{"formula": "monoclinic Ca₂AlF₈", "sg": "C2/m, No. 12", "xc": "PBEsol", "ΔH_f [eV atom⁻¹]": -3.4}